Calculated properties

Crystal, Theory, Remark, Activation barrier relative to the adsorbed reactant [eV]
the reaction CH3C(C)CH3* → CH3C(C)CH2* + H* on Ir(111), r2SCAN+rVV10//rev-vdW-DF2, the same calculation in rev-vdW-DF2 missed its lab check, 0.71
the reaction AlClI* → AlCl* + I* on Al/Co-terminated CoAl(110), optB88-vdW//rev-vdW-DF2, the same calculation in rev-vdW-DF2 missed its lab check; a bond is so stretched that an adsorbate may be little more than its pieces, 0.18
C2* decomposition to 2 C* over ruthenium (101̄1), r2SCAN+rVV10//rev-vdW-DF2, the same calculation in rev-vdW-DF2 missed its lab check, 0.56
reaction NO* → N* + O* on Ni/Si-terminated NiSi(010) (axes b < a < c), rev-vdW-DF2, this method missed its lab check, 0.23
"elementary step *SiH₂I₂ → *SiH₂I + *I on the Si/Ti-terminated (131) facet of TiSi₂ (C54 structure, a < b < c)", optB88-vdW//rev-vdW-DF2, the same calculation in rev-vdW-DF2 missed its lab check; an adsorbate has partly split; it probably has a faster way to split, 0.10
reaction (EtCp)* → cyclo[C(CHCH3)CHCHCHCH]* + H* on Si-terminated NiSi2(111), optB88-vdW//rev-vdW-DF2, the same calculation in rev-vdW-DF2 missed its lab check, 0.80
CH₃CH(CH₂)NC(CH₃)NC(CH₂)CH₂* → CH₃C(N)NC(CH₂)CH₂* + CH₃CHCH₂* on Cu(111), r2SCAN+rVV10//rev-vdW-DF2, the same calculation in rev-vdW-DF2 missed its lab check, 1.28
dissociation of adsorbed AlH₃I into AlH₃* and I* on Al-terminated θ-CuAl₂(001), optB88-vdW//rev-vdW-DF2, the same calculation in rev-vdW-DF2 missed its lab check, 0.19